TaNbAu8 intermetallic in No. 65 by vdW-DF-cx → density of states within about 0.2 eV of the Fermi level 0.462 states/eV per atom
Fr3OBr in No. 194 by r2SCAN+D3(BJ)-ATM (remark: doubtful) → hole mass (harmonic mean over directions) 1.968 m_e
Na2Li2Cl3Br in P4/mmm by DD-RSH-CAM → calculated band gap 8.51 eV
Nb2C (niobium carbide) in No. 164 by DFT-r2SCAN → volume 14.1 Å³ per atom
Sr2Pt3Sn intermetallic in No. 166 by DFT-r2SCAN → volume 21.4 Å³ per atom
CdBe2S2Se in No. 21 by GLLB-SC → electron effective mass 0.30 electron masses
La2GaNiO6 (lanthanum gallium nickel oxide) in No. 148 by DFT-PBEsol → density 7.336 g/cm³, mean distance to the nearest neighbour 2.035 Å, lattice constant a 5.483 Å, lattice constant c 13.10 Å, mean distance from the Ga site to its 6 nearest neighbours 1.963 Å
Sr2ThS4 in Cmmm by DFT-r2SCAN → density 4.053 g/cm³, mean distance to the nearest neighbour 2.860 Å, lattice constant a 8.556 Å, lattice constant b 12.08 Å, lattice constant c 4.244 Å, mean distance from the Sr site to its 6 nearest neighbours 3.027 Å
LiNa2BiBr6 (lithium sodium bismuth bromide) in No. 146 by r2SCAN+D3(BJ)-ATM → electron effective mass 1.07 electron masses
Ba2YPdO6 (barium yttrium palladium oxide) in No. 225 by DFT-PBEsol → volume 14.2 Å³ per atom
CaAl2Se4 (calcium aluminum selenide) in No. 121 by TASK → hole mass (harmonic mean over directions) 1.242 m_e
Hf3Cu2Ag intermetallic in No. 35 by DFT-r2SCAN → density of states within about 0.4 eV of the Fermi level 0.498 states/eV per atom, highest zone-centre vibration of the computed cell 177.9 cm⁻¹, energy of mixing from HfCu and HfAg in the P4/nmm structure 21.47 meV/atom